Task: estimate the MEAM (force field) result for Fe3Pd5 (P4/mmm) (-1.6% uniaxial strain along [100]).
Answer: strain energy per atom 2.212 meV per atom and σ (uniaxial, tension positive) -3.311 GPa

Task: estimate the HSE result for Zn3Se2Te (I-4m2) (+1% uniaxial strain along [100]).
Answer: unit-cell parameter c 17.38 angstrom, mass per unit volume 5.314 g/cm3, average nearest-neighbour interatomic distance 2.513 angstrom, shortest Se–neighbor distance in the first coordination shell 2.488 angstrom, first-shell Se bond distance (max.) 2.499 angstrom and mean transverse normal strain -0.308 %

Q: What does rev-vdW-DF2 give for SbSe2 (P63/mmc)?
A: The E_form is -0.01 eV per atom.

Q: What does r2SCAN+rVV10 give for carbon dioxide (R-3c) (at 2 gigapascals)?
A: The me* is 0.72 m_e.